First-principles data

compound; space group; theory; formation energy [eV/atom]
FeCN3H6S2; P2_1/c; r²SCAN+rVV10; -0.37